rev-vdW-DF2 predicts that monoclinic nickel(II) chloride [C2/m] (remark: not the ground state) has an average distance from the Ni site to its 6 nearest neighbors of 2.387 Å.